{"formula": "In₃NAsSb", "sg": "P3m1, #156", "xc": "GGA-PBEsol", "calculated density [g/cm3]": 6.053, "mean NN distance [Å]": 2.446, "unit-cell edge length a [Å]": 4.106, "c-axis lattice parameter [Å]": 20.87}
{"formula": "Sc₂NiSe₄ (scandium nickel selenide)", "sg": "Fd3̄m, #227", "xc": "GGA-PBE", "remark": "not the ground state", "calculated density [g/cm3]": 4.768, "mean NN distance [Å]": 2.480, "unit-cell edge length a [Å]": 10.90, "average Ni-site bond length (4 nearest neighbors) [Å]": 2.390}
{"formula": "TaGeSi", "sg": "Pmc2₁, #26", "xc": "GGA-PBEsol", "calculated density [g/cm3]": 9.846, "mean NN distance [Å]": 2.561, "unit-cell edge length a [Å]": 3.384, "unit-cell edge length b [Å]": 8.859, "c-axis lattice parameter [Å]": 6.338, "average Ta-site bond length (9 nearest neighbors) [Å]": 2.705}
{"formula": "yttrium orthoaluminate (YAlO₃)", "sg": "Imma, #74", "experimental value": "YAlO3 (perovskite, Pnma): density 5.35 g/cm³ (from unit-cell volume)", "xc": "GGA-PBE", "calculated density [g/cm3]": 5.235, "mean NN distance [Å]": 1.974, "unit-cell edge length a [Å]": 5.250, "unit-cell edge length b [Å]": 7.504, "c-axis lattice parameter [Å]": 5.278, "minimum Al–neighbor distance d_min [Å]": 1.900}
{"formula": "AlB₂As₃", "sg": "Amm2, #38", "xc": "PBE+D3(BJ)", "calculated density [g/cm3]": 3.815, "mean NN distance [Å]": 2.065, "unit-cell edge length a [Å]": 6.930, "unit-cell edge length b [Å]": 3.587, "c-axis lattice parameter [Å]": 19.15, "average first-shell bond length around the As site [Å]": 2.083}
{"formula": "ordered Hg₀.₅Zn₀.₅F₂", "sg": "I4₁/amd, #141", "xc": "GGA-PBE", "calculated density [g/cm3]": 7.306, "mean NN distance [Å]": 2.279, "unit-cell edge length a [Å]": 5.416, "c-axis lattice parameter [Å]": 10.60, "average Hg-site bond length (8 nearest neighbors) [Å]": 2.409}
{"formula": "ordered MgS₀.₅Te₀.₅", "sg": "P3m1, #156", "xc": "GGA-PBEsol", "calculated density [g/cm3]": 3.140, "mean NN distance [Å]": 2.553, "unit-cell edge length a [Å]": 4.276, "c-axis lattice parameter [Å]": 13.91, "average Mg-site bond length (4 nearest neighbors) [Å]": 2.624}
{"formula": "BaSnHf₂O₆ (barium tin hafnium oxide)", "sg": "P4/mmm, #123", "xc": "GGA-PBEsol", "calculated density [g/cm3]": 8.386, "mean NN distance [Å]": 2.226, "unit-cell edge length a [Å]": 4.126, "c-axis lattice parameter [Å]": 8.247, "average Sn-site bond length (12 nearest neighbors) [Å]": 2.907}